Computed values

Within r2SCAN+rVV10, a Pm-3m KMgF3 (100)/R-3m Ba2NF (10-14) junction is found to have a W_sep of 1.70 J/m^2, a closest atomic contact across the interface of 2.03 Å and a potential step due to the interface dipole of 0.757 eV.
Within r2SCAN+rVV10 with HSE06 band edges, Fm-3m NaCl (100)/I-42d ZnSnP2 (100) is found to have a barrier height for holes going from NaCl to ZnSnP2 of -2.07 eV and a barrier height for electrons going from ZnSnP2 to NaCl of 2.90 eV.
an I4/mmm In (110)/I4/mmm Sr4As2O (001) junction was studied in r2SCAN+rVV10 (remark: this method failed a lab check: work of separation), where its W_sep equals 0.826 J/m^2.
Within r2SCAN+rVV10 with HSE06 band edges, TeO2 on GeS is found to have a barrier height for electrons going from GeS to TeO2 of 0.144 eV.
a P6_3/mmc Ti3AlC2 (0001)/Pna2_1 ZnSiN2 (010) junction was studied in r2SCAN+rVV10, where its closest atomic contact across the interface equals 2.08 Å and its potential step due to the interface dipole equals 0.690 eV.
a Fm-3m Ir (100)/Pnma TiSi (001) junction, coincidence cell 2 was studied in r2SCAN+rVV10, where its W_sep equals 4.79 J/m^2, its closest atomic contact across the interface equals 2.31 Å and its contact potential across the interface equals 1.76 eV.
Within r2SCAN+rVV10, P-6m2 NbN(10-10) on Fm-3m Au(100) is found to have a W_sep of 1.75 J/m^2, a closest atomic contact across the interface of 2.23 Å and a contact potential across the interface of 0.531 eV.
P-3m1 HfS2(0001) on P21/m ZrS3(001) was studied in r2SCAN+rVV10 with HSE06 band edges, where its barrier height for holes going from HfS2 to ZrS3 equals -0.104 eV and its barrier height for electrons going from ZrS3 to HfS2 equals -0.224 eV.
Within r2SCAN+rVV10, a P4/nmm LaOCl (001)/I4/mcm Ba3TiS5 (001) junction is found to have a W_sep of 0.682 J/m^2, a closest atomic contact across the interface of 2.83 Å and a potential step due to the interface dipole of -0.184 eV.
Within r2SCAN+rVV10 with HSE06 band edges, Pnma PbBr2 (101)/P-3m1 Pd3P2S8 (0001) is found to have a barrier height for holes going from PbBr2 to Pd3P2S8 of -0.186 eV and a barrier height for electrons going from Pd3P2S8 to PbBr2 of 0.803 eV.
Within r2SCAN meta-GGA, HfRu2RhIn2 (space group P4/mmm) (partner: GaN(10-10)) is found to have a r²SCAN work of adhesion Wad with GaN(10−10) of 2.66 J/m^2 and a r2SCAN adhesion-to-cohesion ratio on the (10−10) surface of GaN of 0.58.
Fm-3m Au(111) on Fm-3m ZrO2(110), fit 2 was studied in r2SCAN+rVV10, where its closest atomic contact across the interface equals 2.44 Å and its potential step due to the interface dipole equals 1.25 eV.
Cmcm Pd3Te2(010) on F-43m NbFeSb(110) was studied in r2SCAN+rVV10 (remark: this method failed a lab check: work of separation), where its W_sep equals 2.37 J/m^2.
Within r2SCAN+rVV10, a Cmc2_1 Mg2PN3 (100)/Cmc2_1 Zn2PN3 (100) junction is found to have a W_sep of 3.36 J/m^2, a closest atomic contact across the interface of 2.02 Å and a potential step due to the interface dipole of -1.87 eV.
Within r2SCAN+rVV10 with HSE06 band edges, F-43m GaAs (110)/R-3m B (11-20) is found to have a barrier height for holes going from GaAs to B of -0.862 eV and a barrier height for electrons going from B to GaAs of -1.61 eV.
a Pm-3m SrTiO3 (100)/I-42d CuBSe2 (101) junction was studied in r2SCAN+rVV10, where its W_sep equals 0.715 J/m^2, its closest atomic contact across the interface equals 1.95 Å and its potential step due to the interface dipole equals -0.552 eV.